{"compound": "non-crystalline Ga-Zn oxide of metal composition Ga:Zn = 5:1", "system": "Ga atom (bonded to 5 O; 3.51 Å from the defect) at an O vacancy (charge 0; the missing O was bonded to 3 Ga; nearest metals Ga at 1.5 Å, Ga at 1.6 Å, Ga at 2.3 Å, Ga at 3.4 Å and Ga at 3.4 Å)", "method": "DFT-r2SCAN", "remark": "not checked against measurements; a learned potential made the glass; with the core hole its sign may differ", "initial-state gallium 1s core-electron binding energy minus its mean value in the film without defects [eV]": 0.21, "initial-state chemical shift of the Ga 1s XPS binding energy from the same atom's defect-free value [eV]": 0.15}